Simulation summary

Task: estimate the HSE06 result for a Ti-for-Si substitution (Ti(Si)) in 4H-SiC (4H, quasi-cubic Si site, q = -1, S = 1/2, approx. C1 symmetry) (remark: not fully relaxed; sensitive to the k-mesh).
Answer: net spin on all the C atoms 0.07 electrons, net spin on all the Si atoms 0.11 electrons and net spin on all the Ti atoms 0.82 electrons

Task: estimate the PBEsol on HSE06 geometries result for a substitutional Cu atom (Cu(C)) in cubic diamond (C) (Q = -2, S = 1/2, point group ~Cs).
Answer: net spin on all the C atoms 0.67 electrons and net spin on all the Cu atoms 0.33 electrons

Task: estimate the PBEsol on HSE06 geometries result for a C-for-Si substitution (C(Si)) in quartz (SiO2) (P3_221) (spin-1/2 center with charge -1 and roughly C1 symmetry) (remark: this charge is never the stable one).
Answer: net spin on all the C atoms 0.62 electrons, net spin on all the O atoms 0.34 electrons and net spin on all the Si atoms 0.04 electrons

Task: estimate the DD-PBE0 on HSE06 geometries result for an interstitial C atom (C(i)) in beta-Si3N4 (Q = +3, S = 1/2, point group ~Cs).
Answer: net spin on all the C atoms 0.55 electrons, net spin on all the N atoms 0.34 electrons and net spin on all the Si atoms 0.11 electrons